Simulation summary

Within PET-OMat-S (machine-learned potential), tetragonal Ag$_4$Au in #139 is found to have a bulk modulus of 95 GPa.

rhombohedral AuPd$_3$Sn$_6$ in #166 was studied in PET-OMAD-S (machine-learned potential), where its lowest optical phonon at the zone centre (negative if imaginary) equals 37.73 cm⁻¹.